## Hf1 O8 Ti2 Zr1 (space group C222)
DFT (PBE) results
remark: doubtful
hole conductivity effective mass (directional harmonic mean): 2.732 mₑ

## Al1 N2 Sc1 (space group P-4m2)
GW (G0W0@PBE) results
calculated direct gap Eg,dir: 4.093 eV